According to PET-MAD-S 1.6 (machine-learned potential), Al₄In₂P₂As₃Sb (Cm) has an E_f of -0.48 eV/atom. According to PBE, Ca₂Y₂CAs₂ (P6̄m2) (remark: doubtful: it includes the strain energy of another functional's geometry) has an E_f of -0.65 eV/atom. At the PBE level, As substituting for Sb in TlSbPF (R3m) (1 in 7) shows a lattice constant a of 3.792 angstrom, a lattice parameter c of 24.71 angstrom, an average bond length at the dopant site (3 nearest neighbors) of 2.427 angstrom and a relative change in mean atomic volume of -0.724 %. According to PBE, PbMg₂S₃O₁₂ (P6₃/m) has a harmonic average of the effective mass of holes over crystal directions of 2.876 m_0. At the HSE06+D3(BJ) level, neutral antisite In on the Ga sublattice in In₂GaAlN₄ (indium gallium aluminum nitride) (Pm) (32-atom cell) shows a theoretical widest DOS gap near the Fermi level EF of 1.842 eV and a theoretical E_LUMO − E_HOMO of 1.842 eV. According to PBE, the (001) surface of ScGaO3 (C2/m) (11.7 Å film) has a theoretical band gap Eg of 2.46 eV. According to HSE06, a Ti dopant on a Bi site in a sheet of BiSbSe₃ (1 in 4) (remark: doubtful: the run may have ended in a false, metastable or unconverged electronic or spin state) has a theoretical widest DOS gap near the Fermi level EF of 0.914 eV, a theoretical E_LUMO − E_HOMO of 0.914 eV, a total spin moment ms of the cell of 0.193 μ_B and a maximum local spin moment of 0.834 μ_B. At the r2SCAN level, the (110) cubic barium chloride surface (Fm3̄m) (7.7 Å film) shows an ionization potential (IP) of 6.26 eV. At the HSE06@PBE level, the (001) surface plane of sodium sulphide (Na₂S) (Pnma) (12.5 Å film) shows a theoretical band gap Eg of 2.88 eV. At the optB86b-vdW level, a neutral Ge monovacancy (next to 2 Ge and 2 Si) in SiGe (Cm) (30-atom cell, Ge-rich) (remark: doubtful: it includes the strain energy of another functional's geometry) shows a defect formation energy of 2.87 eV. According to r2SCAN, a C dopant on a N site (site 3 of 8) in Ge₂Sn₃SiN₈ (Pm) (12.5% C) has a lattice constant a of 8.489 angstrom, a b of 3.250 angstrom, a lattice parameter c of 8.466 angstrom, an average bond length at the dopant site (3 nearest neighbors) of 1.930 angstrom and a relative change in mean atomic volume of 1.810 %. At the PBE+D3(BJ) level, a Sb dopant on a Se site (next to 3 Nb) in NbWS₂Se₂ (P3m1) (25% Sb) shows an average DOS within approximately ±0.4 eV of the Fermi level of 0.339 states/eV per atom.